GGA-PBEsol run on Rb2CsP (space group Fm-3m, no. 225) finished: elastic constant C44 = 10.76 GPa, Poisson's ratio (Hill average) = 0.300, longitudinal speed of sound in a polycrystal = 2.546 km/s, transverse speed of sound in a polycrystal = 1.360 km/s, elastic Debye temperature = 137.2 K
PET-OMat-S (machine-learned potential) run on B5N2P2Sb (space group R3m, no. 160) finished: elastic constant C44 = 89.12 GPa, Poisson's ratio (Hill average) = 0.372
PET-OMat-S (machine-learned potential) run on MoW5N6 (space group P3m1, no. 156) finished: elastic constant C44 = 55.09 GPa, Poisson's ratio (Hill average) = 0.372, longitudinal speed of sound in a polycrystal = 5.600 km/s, transverse speed of sound in a polycrystal = 2.529 km/s, elastic Debye temperature = 371.7 K
PET-OMat-S (machine-learned potential) run on Al3Ga4InAs8 (space group R3m, no. 160) finished: elastic constant C44 = 32.00 GPa, Poisson's ratio (Hill average) = 0.248, Vickers hardness (empirical estimate) = 5.491 GPa, longitudinal speed of sound in a polycrystal = 4.875 km/s, transverse speed of sound in a polycrystal = 2.822 km/s, elastic Debye temperature = 321.4 K